Simulation summary

Q: What does DFT-HSE06 give for C9H10N2O4 (space group No. 2)?
A: The theoretical electronic band gap is 2.99 eV.

Q: What does DFT-r2SCAN give for MnRh2Al3 (space group No. 123)?
A: The average Bader charge of Mn is -0.67 e, the average Bader charge of Rh is -2.20 e and the average Bader charge of Al is 1.69 e.

Q: What does r²SCAN+rVV10 give for C12H4Cl3O5S5 (space group P-1)?
A: The C 2p PDOS per atom integrated over occupied states is 2.5, the centre of gravity of the occupied C 2p states with respect to the top of the valence band is -6.27 eV, the H 1s PDOS per atom integrated over occupied states is 0.6, the centre of gravity of the occupied H 1s states with respect to the top of the valence band is -7.69 eV, the O 2p PDOS per atom integrated over occupied states is 4.7 and the centre of gravity of the occupied O 2p states with respect to the top of the valence band is -4.25 eV.

Q: What does DFT-r2SCAN give for Sc2ZrFe9 (space group R-3m)?
A: The modulus of rigidity (G) is 75.2 GPa, the modulus of elasticity is 189 GPa, the Poisson's coefficient ν is 0.26, the crystal density is 6.67 g cm⁻³, the bulk modulus −V(∂P/∂V) is 131 GPa and the universal anisotropic index is 0.09.

Q: What does r²SCAN shifted to the HSE06 gap give for Sr4Rh2TiO9 (space group No. 150)?
A: The RI (long-wavelength limit) is 2.14, the ε_∞ is 4.59, the optical constant n at 589 nm is 2.21, the long-wavelength birefringence is 0.276, the Δn at 589 nm is 0.330 and the Abbe number is 22.

Q: What does DFT-r2SCAN give for CuHg2BS4 (space group No. 82)?
A: The elastic modulus c16 is -1.0 GPa.

Q: What does DFT-r2SCAN give for Hf3Si (space group Pm-3n)?
A: The ε_1 at 633 nm is -3.3 and the absorptive part ε_2 of the complex permittivity for 633 nm light is 22.

Q: What does DFT-r2SCAN give for Rb2KEuF6 (space group P21/c)?
A: The magnetic moment on the europium atom is 5.87 μB.

Task: estimate the DFT-r2SCAN result for Y2HfN3 (space group No. 71).
Answer: σ_abs/V for a small spherical nanoparticle in water at λ = 400–700 nm 16 μm²/μm³ and σ_abs/V for a small spherical nanoparticle in water at λ = 700–1350 nm 29 μm²/μm³

Q: What does DFT-r2SCAN give for Ni12CuSb3 (space group No. 123)?
A: The total spin mag. moment incl. SO coupling is 1.47 μB per formula unit.

Task: estimate the r²SCAN+rVV10 result for BaZnInBi2 (space group No. 12).
Answer: σ_abs/V for a small spherical nanoparticle in water at λ = 400–700 nm 12 μm²/μm³ and σ_abs/V for a small spherical nanoparticle in water at λ = 700–1350 nm 3.9 μm²/μm³

Task: estimate the DFT-r2SCAN result for MoNi3Pt4 (space group No. 139).
Answer: crystal density 16 g cm⁻³